Q: What does rev-vdW-DF2 give for the Rh(CH2CHCH2)* + O* → Rh(CH2CHCH)* + OH* step on the (100) surface of Rh?
A: The transition-state C–H bond length for the bond being broken is 1.40 Å, the r(H···O) of the newly forming bond in the transition structure is 1.20 Å, the modulus of the imaginary harmonic frequency of the transition structure on a rigid slab is 1350 cm⁻¹, the q_Bader(ads) at the TS is -0.66 e and the ZPVE correction to the forward barrier height is -0.14 eV.